Calculated properties

DFT-PBEsol predicts that a neutral vacancy on the barium sublattice in BaZnOS (barium zinc oxysulfide) in Pca2₁ (32-site supercell) has a total spin moment m_s of the cell of 1.955 Bohr magnetons and a largest atomic spin magnetic moment of 0.220 Bohr magnetons.

vdW-DF-C09 predicts that CrRh₂Se₄ in P-1 has a density of states within about 0.4 eV of the Fermi energy of 0.482 states/eV per atom and a largest atomic spin magnetic moment of 3.077 Bohr magnetons.

DFT-HSE06 gives a neutral vacancy on the hafnium sublattice in Hf₂Ti₃Rh in R-3m (pure-element reservoirs, 24-atom supercell) (remark: doubtful: it includes the strain energy of another functional's geometry) a ΔE_f of 3.7 eV.

DFT-HSE06 predicts that a neutral vacancy on the potassium sublattice (16-fold site) in K₈Na₃Tl₁₃ in R-3m (24-site supercell) (remark: doubtful: the average over energy may be far from the value at the Fermi level itself, and can even change the other way) has a density of states within about 0.4 eV of the Fermi energy of 0.442 states/eV per atom.

DFT-r2SCAN gives the (110) surface of ScPtSn in F-43m (4.5 Å film) a work function φ of 4.0 eV.

DFT-r2SCAN predicts that the (11-20) facet of Fr₂HCl in R-3m (14.2 Å slab) has a calculated direct gap E_g,dir of 2.939 eV.

DFT-PBEsol predicts that plutonium-site yttrium in PuH₃ (plutonium(III) hydride) in P-3m1 (site fraction 1/12) has an a of 3.638 Å, a c-axis length of 6.514 Å, an average nearest-neighbor distance at the 11-coordinate dopant site of 2.272 Å and a volumetric strain based on volume per atom of -1.195 %.

SCAN+rVV10 predicts that tellurium-site silver (6-fold site) in Te₄O₉ in R-3 (site fraction 1/8) has an energy of substitution of 6.9 eV.

DFT-r2SCAN predicts that a neutral vacancy on the platinum sublattice (next to 5 Ni and 7 Pt) in Pt₇Ni₅ in P2/m (24-site supercell) has a density of states within about 0.4 eV of the Fermi energy of 0.970 states/eV per atom, a spin polarisation near the Fermi level of -49.88 %, a total spin moment m_s of the cell of 13.75 Bohr magnetons and a largest atomic spin magnetic moment of 1.053 Bohr magnetons.

DFT-PBEsol predicts that a neutral La vacancy (7-fold site) in La5Sn3Br in P63/mcm (36-atom cell, from the pure elements) has a ΔE_f of 2.4 eV.

DFT-r2SCAN predicts that Sn substituting for Al (next to 6 Al, 3 Mo and 3 Nb) in NbMo3Al2C2 in P3m1 (1 in 8) has an a of 3.051 Å, a c-axis length of 13.61 Å, an average nearest-neighbor distance at the 12-coordinate dopant site of 2.956 Å and a volumetric strain based on volume per atom of 1.162 %.

DFT-PBEsol predicts that the (001) facet of CoTi₂S₄ in C2/m (10.2 Å slab) has a work function φ of 5.0 eV.